Computed values

Formula & Space group & Functional & Result \\
\hline
Ni$_2$RhRu & #119 & PET-OMat-S (machine-learned potential) & energy of formation 0.04 eV per atom \\
AlGaZr & #62 & DFT (LDA) & density of states within about 0.4 eV of the Fermi level 0.298 states/eV per atom \\